Simulation summary

ωB97M-V/SMD//B3LYP-D4 gives the second transition state in the aqueous cleavage of the Sc-O bond of Sc(OH)F(H2O)-OSc(OH)2(H2O) (a cluster model of Sc2O3) by HCl (3 further explicit waters, etchant at 1 mol/L, its parts already together, a path on which the metal first binds the new group; at this point: Sc-O breaks) a Wiberg bond order (WBO) of the scandium–oxygen bond to the leaving group of 0.06, an IAO-derived charge of the scandium center of 1.33 e and a leaving O atom charge (IAO) of -0.84 e.
r2SCAN meta-GGA gives a Zn atom (bonded to 4 O; 3.91 Å from the defect) (the higher in coupling of 2 such) at an O vacancy holding two H (charge +2; as one H on metal and a hydroxyl; the missing O was bonded to 4 Zn; nearest metals Zn at 1.9 Å, Zn at 2.0 Å, Zn at 2.4 Å, Zn at 2.7 Å and Zn at 3.5 Å) in amorphous GaZnO_x (Ga/Zn = 1/5) (remark: such values missed their lab check; a learned potential made the glass) a ⁶⁷Zn NMR quadrupolar coupling parameter C_Q of 33.0 MHz and an EFG asymmetry parameter η of 0.68.
LAK ΔSCF on r2SCAN geometries gives an O atom (neighbours Ga at 1.82 Å (which has 4 O), Ga at 1.83 Å (4 O), In at 2.32 Å (5 O); 3.37 Å from the defect) at an O vacancy holding one H (charge +1; as H on metal; the missing O was bonded to 1 In and 2 Ga; nearest metals Ga at 1.9 Å, In at 2.2 Å, Ga at 2.3 Å, Ga at 3.1 Å and Ga at 3.7 Å) in amorphous InGaO_x (In/Ga = 1/2) (remark: not checked against measurements; a learned potential made the glass; without the cell's charged background, about 0.2 eV higher per unit of positive charge) a ΔBE(O 1s) relative to the O mean in the defect-free film of 0.14 eV.
HSE06 on r2SCAN geometries gives an O atom (neighbours Ga at 1.91 Å (which has 3 O), In at 2.09 Å (6 O), In at 2.10 Å (6 O); 3.18 Å from the defect) at an O vacancy (charge 0; the missing O was bonded to 1 In and 2 Ga; nearest metals Ga at 1.5 Å, Ga at 1.8 Å, In at 2.9 Å, In at 2.9 Å and Zn at 3.2 Å) in amorphous multicomponent oxide with In, Ga and Zn cations in a mole ratio of 1:2:1 (remark: such values missed their lab check; a learned potential made the glass) an oxygen-17 quadrupolar coupling C_Q of 3.50 MHz and an EFG asymmetry parameter η of 0.11.
HSE06 hybrid DFT predicts that a complex of a vacancy on the O sublattice and Ba incorporated on the Hf sublattice (VO–BaHf) in monoclinic hafnium dioxide (charge -1, spin 1/2, on the O site with 3 Hf at a mean 2.08 Å, about C1 symmetry, nucleus: O with 4 Hf at 2.17 to 2.27 Å, 2.19 Å from the atom with the most spin) has a p-projected spin magnetization within the atom's PAW sphere of 0.023 electrons.
r2SCAN ΔSCF on HSE06 geometries predicts that an added Cl atom (bonded to 1 Ga at 2.22 Å; 0.5 Å into the amorphous Al2O3 from the interface) at a Ga dangling bond (backed by two As and one O) with added Cl (charge 0; 0.2 Å into the GaAs from the interface) in a stack of Al2O3 on Ga-terminated GaAs(001) (remark: atoms' shifts narrowly missed their lab check; one small model of the interface) has a Cl 2p3/2 line position on the binding-energy scale (GaAs VBM at zero, calibrated to one measured line) of 198.32 eV.
r2SCAN meta-GGA predicts that an O atom (bonded to 1 Ga and 3 Zn; 3.66 Å from the defect) at an O vacancy with one H 4.2 Å away (charge -1; as H on metal; the missing O was bonded to 2 In, 1 Ga and 1 Zn; the metals nearest to the vacant site are In at 1.6 Å, In at 2.0 Å, Zn at 2.2 Å, Ga at 3.3 Å and Ga at 3.4 Å) in amorphous InGaZnO4 (a-InGaZnO4) (remark: not checked against measurements; a learned potential made the glass; metals trap two of the electrons, and in HSE06 such forms are almost never as stable as charge +1; without the cell's charged background, about 0.2 eV higher per unit of positive charge; with the core hole its sign may differ) has a ΔEB(O 1s, initial state) with respect to the pristine-film O average of 0.14 eV and a defect-induced initial-state shift in the O 1s binding energy of the same atom of -0.32 eV.
LDA on r2SCAN+rVV10 geometries gives a shorted capacitor of tetragonal (P42/nmc) ZrO2 (100) between RuAl(110) electrodes (8 cation planes thick, clamped to the polar phase's lattice, pseudocubic indices, fourfold axis in the plane along the polar phase's long axis, CsCl-type RuAl strained to fit the film, abrupt single-domain model) (remark: the same calculation in HSE06 missed its lab check) an electron barrier height averaged over both interfaces of 0.85 eV and a mean VBO of the two electrode interfaces (EF − EV) of 3.14 eV.